formula & space group & case & method & remark & result \\
\hline
TiCl$_{4}$(g) + 8 SiH$_{2}$I$_{2}$(g) → TiSi$_{2}$(s) + 4 SiI$_{4}$(g) + 2 SiCl$_{2}$(g) + 8 H$_{2}$(g) & - & - & optB88-vdW//rev-vdW-DF2 & this method missed its lab check, putting depositions too far uphill & electronic reaction energy 2.84 eV; reaction free energy with each gas at 1 bar (200 °C) 0.42 eV; reaction free energy with each gas at 1 bar (300 °C) -0.02 eV; reaction free energy with each gas at 1 bar (400 °C) -0.47 eV \\
CH$_{3}$Cl on the Al/Ru-terminated (110) surface of RuAl & - & - & rev-vdW-DF2 & this method missed its lab check on binding energies & harmonic free energy of adsorption at 10 Pa (200 °C) 0.41 eV; harmonic free energy of adsorption at 10 Pa (300 °C) 0.62 eV; harmonic free energy of adsorption at 10 Pa (400 °C) 0.83 eV \\
MgF$_{2}$(110) facet & - & reaction Mg* + 2 F* + 2 N2H4(g) → Mg vacancy + MgF2(N2H4)2(g) at a top Mg atom (originally bonded to 5 F), cell area 1.58 nm² & RPBE//r2SCAN+rVV10 & not checked against measurements & overall reaction energy per atom removed 2.43 eV \\
carbon & Fd$\bar{3}$m & beryllium–oxygen complex (Be$_{C}$–O$_{C}$), charge -2, atom: Be with 1 O at 1.59 Å and 3 C at 1.64 to 1.65 Å, part of the defect & HSE06 ΔSCF on r2SCAN geometries & such values missed their lab check, which had only other elements; one k-point can split like atoms by about 0.3 eV & core-level Be 1s binding-energy shift (relative to Be on C's site at charge -2) 1.73 eV \\
α-cristobalite SiO2(101) with 4.9 single silanols per nm² & - & band of the O-H stretch of hydrogen-bonded OH bonded to Si (2 modes per cell) at the reacting site before the step Hf-O-H* + AlMe3 → Hf-O-AlMe2* + CH4 (earlier: HfCl4 binds at O-H and loses Cl as HCl, then H2O replaces the grafted group's Cl with OH, releasing HCl (three times)), 1.6 nm² cell & r2SCAN+rVV10 & such values missed their lab check in r2SCAN+rVV10 & harmonic wavenumber of the band's lowest mode 3330 cm-1; harmonic wavenumber of the band's highest mode 3359 cm-1; harmonic wavenumber (as seen by a field normal to the surface) 3355 cm-1; harmonic wavenumber (as seen by a field parallel to the surface) 3336 cm-1 \\
dimerized Si(100) (2×1) with a single F chemisorbed on every dimer atom & - & one impact of a neutral 50 eV Ar atom, incident at 75° from the normal, on a line that passes 0.63 Å from F 1.5 Å above the top and 1.83 Å from F 1.5 Å above the top, slab at 0 K, at the moment of the greatest force on the projectile & r2SCAN+rVV10 on r2SCAN geometries & not checked against measurements; one trajectory, not a mean & potential energy (relative to the slab at rest and the projectile far away) 13.52 eV \\
gas-phase reaction SiCl$_{2}$(CH$_{3}$)$_{2}$ + HCl → SiCl$_{3}$CH$_{3}$ + CH$_{4}$ & - & - & ωB97X-D3(BJ) & - & Si-Cl distance (new bond in the first product) 2.04 Å; Si-Cl Mayer bond order (new bond in the first product) 1.21; Hirshfeld charge on the Si in the first product 0.36 e; H-C distance (new bond in the second product) 1.10 Å; H-C Mayer bond order (new bond in the second product) 1.00 \\
bare β-Ga2O3(010) & - & ordered monolayer of the thiol C4H10S (R-SH → RS* + H*, R = butyl, H* on a surface anion), 4.37 molecules per nm², 3 per cell & rev-vdW-DF2 & this kind of calculation missed its lab check; such tilts were far too large & mean tilt of the tails from the surface normal 35.7 degrees \\